{"compound": "an O vacancy near the interface of nitrided SiO2 on the polar faces of 4H-SiC", "system": "5.6 Å into the amorphous SiO2 from interface 1, the Si face, (0001), of 4H-SiC against nitrided SiO2, total charge 0, reaction: Si-Si + HF → Si-F + H-Si", "method": "r2SCAN+rVV10", "remark": "one path at one site in one model; may include a change elsewhere in the stack; not checked against measurements", "relative energy of the initial state (zero: separated neutral site and HF gas molecule) [eV]": -0.54, "energy change from the isolated neutral site and gaseous HF to the final state [eV]": -3.17}